crystal; case; theory; remark; result
silicon (100)-(2×1) with a single hydrogen on each dimer atom, after adsorbing 2.5 HCl per square nanometre; 1.18 nm² cell; r2SCAN+rVV10; "a rebuilt layer, which a real surface needn't reach; from a provisional projection"; "baseline mean ICOHP per surviving Si–Si back bond, prior to modification, surface Si that goes on to bond 1 added H -5.46 eV; back-bond strength as mean ICOHP after modification, intact Si–Si bonds of surface Si bonded to 1 added H -5.57 eV"
a rearranged form of amorphous SiO2 with OH, after adsorbing 2.8 HCl per nm²; 1.45 nm² cell; r2SCAN+rVV10; "a rebuilt layer, which a real surface needn't reach; from a provisional projection; one patch of a glass that a learned potential made"; "pre-modification mean ICOHP of the back bonds to Si that survive, at surface O that becomes bonded to 1 added H -8.69 eV; post-modification mean ICOHP of surviving back bonds to Si at surface O bonded to 1 added H -9.05 eV"